crystal & symmetry & system & method & remark & result \\
\hline
alpha-gallium nitride & - & Ce$_{Ga}$ center, q = +1 & DFT-HSE06 & - & on-site force constant of Ce along the softest direction 16.8 eV/Å²; on-site IFC of Ce (intermediate axis) 20.2 eV/Å²; largest eigenvalue of the on-site force-constant matrix of Ce 20.2 eV/Å² \\
perovskite BaTiO3 with 1 Y for Ti and 1 F for O in 8 formula units & - & lowest arrangement found, stress-free, space group P1, pseudocubic axes a ≤ b ≤ c, single domain at 0 K and fixed strain & DFT (LDA) & the same calculation in r2SCAN+rVV10 missed its lab check; the cell is polar, so this may be a frozen ferroelectric's response & static dielectric constant along a 54.7; zero-frequency dielectric constant for E ∥ b 32.7 \\
RuTi & Pm$\bar{3}$m, no. 221 & vacancy-mediated migration of Sn, Ti sublattice, paired with V_Ti, rich limits at the elemental references or the onset of spontaneous vacancy formation, other compounds not considered & RPBE on r2SCAN geometries & the same calculation in r2SCAN missed its lab check; an upper bound; diffusion in real samples may be far faster & Q with thermal equilibrium vacancies (Ru-rich limit) 4.29 eV; Q with thermal equilibrium vacancies (Ti-rich limit) 5.78 eV \\
amorphous SiO2 with 1.4 free OH per nm² & - & etch step (*O)3SiF + H2O(g) → (*O)2SiF(OH) + *OH (H2O breaking the Si-O back bond), at the Si that starts bonded to F at 1.58, O at 1.63, O at 1.63 and O at 1.65 Å, whose 1.65 Å bond breaks, 1.45 nm² cell & transition-state theory on RPBE//r2SCAN+rVV10 & r2SCAN+rVV10 missed its lab check on barriers; a higher saddle may lie on the way; one patch of a glass that a learned potential made; one site of one small amorphous model; the barrier may be largely the molecule's release from another site; the surface is metastable, as it has a lower form & log₁₀[r(1 Torr, 250 °C)/s⁻¹] for reaction from the gas phase (r per free site) -11.0; log₁₀[r(1 Torr, 600 °C)/s⁻¹] for reaction from the gas phase (r per free site) -5.9; log₁₀ of the surface reaction rate constant k (s⁻¹) from the adsorbed state at 25 °C -12.8; log₁₀ of the surface reaction rate constant k (s⁻¹) from the adsorbed state at 250 °C -1.9 \\
gaseous TiHCl & - & name: chlorohydridotitanium & binary-encounter-Bethe (BEB) theory on G0W0 levels//ωB97X-D3(BJ) & not checked against measurements & total electron ionization cross section at 10 eV 0.152 Å²; total electron ionization cross section at 12 eV 0.689 Å²; total electron ionization cross section at 15 eV 2.23 Å²; total electron ionization cross section at 20 eV 4.31 Å²; total electron ionization cross section at 30 eV 6.68 Å²; total electron ionization cross section at 50 eV 8.26 Å² \\
molybdenum (Mo) & Im$\bar{3}$m, no. 229 & cleavage through a sheet of Ru on Mo sites in the (100) plane, Γ_Ru = 2.52 nm⁻² (1 per 4 primitive 2D cells), cell charge q = 0, cleaved between atomic planes spaced by 1.58 Å & PBEsol on rescaled r2SCAN geometries & not checked against measurements; may be of another magnetic state & change in rigid work of separation per Ru atom relative to the pure crystal -1.12 eV; ideal cleavage strength (rigid separation, estimated at the opening where the r2SCAN stress peaks) 40.2 GPa; relative change in cohesive strength vs. the pure crystal (estimated at the r2SCAN peak-stress separation) -4.8 % \\
alpha-aluminum oxide & R$\bar{3}$c, no. 167 & (Ca$_{Al}$–Ga$_{Al}$) defect complex, charge 0, spin 1/2, about C1 symmetry, nucleus: O with 4 Al at 1.86 to 1.99 Å, 2.56 Å from the atom with the most spin & r2SCAN on HSE06 geometries & in a test radical the isotropic part was over 25% off the all-electron value & isotropic ¹⁷O hyperfine constant A$_{iso}$ -7.85 MHz; A$_{dip}$(¹⁷O) (A∥ = A$_{iso}$ + 2A_dip) -9.10 MHz \\
IrF$_{6}$* → IrF$_{5}$* + F* on Ir(100) & - & - & harmonic transition-state theory on optB88-vdW//rev-vdW-DF2 & the same calculation in rev-vdW-DF2 missed its lab check on barriers & lg(k$_{fwd}$/s⁻¹) at 200 °C 12.2; lg(k$_{fwd}$/s⁻¹) at 300 °C 12.3; lg(k$_{fwd}$/s⁻¹) at 400 °C 12.4; base-10 logarithm of the per-site reverse rate constant in s⁻¹ at 300 °C and unit coverages 0.4; log10 of the reaction probability per incident gas molecule at 300 °C 0.0 \\
reduction [WO$_{2}$Cl(OH)$_{2}$(H$_{2}$O)]⁻ + e⁻ → [WOCl(OH)$_{4}$]²⁻ in water & - & - & PBE0-D3(BJ)/SMD//B3LYP-D4 with no outer waters and a literature proton hydration energy & the same calculation in ωB97M-V/SMD missed its lab check; the method's mean absolute error on like measurements is 0.38 V & E⁰ vs. standard hydrogen electrode -1.39 V \\
amorphous In-Ga mixed oxide with a molar In-to-Ga ratio of 2:1 & - & Ga atom (bonded to 5 O at 1.85 to 2.06 Å), quenched sample no. 4, free of defects & DFT-r2SCAN & such values missed their lab check; a learned potential made the glass & ⁷¹Ga quadrupole coupling constant (C_Q) -9.4 MHz; electric field gradient asymmetry parameter 0.69 \\
amorphous Ga-Zn mixed oxide with a molar Ga-to-Zn ratio of 1:1 & - & O atom (of a hydroxyl; neighbours Ga at 1.95 Å (which has 5 O), Zn at 2.07 Å (5 O); H at 0.976 Å; 0.98 Å from the defect) at an O vacancy holding two H (charge +2; as one H on metal and a hydroxyl; the missing O was bonded to 2 Ga and 1 Zn; nearest metals Ga at 1.5 Å, Zn at 2.4 Å, Ga at 2.5 Å, Zn at 3.1 Å and Zn at 3.3 Å) & HSE06 ΔSCF on r2SCAN geometries & a learned potential made the glass; without the cell's charged background, about 0.2 eV higher per unit of positive charge & O 1s core-level binding energy shift relative to the O average in the defect-free film 1.24 eV \\
cubic BAs & F-43m & Zn on B's site, charge -1 & HSE06 (partly with r2SCAN force constants) + T-matrix & not checked against measurements & lowest resonant phonon-scattering frequency, sharp or broad, from the scattering phase shifts 3.5 THz \\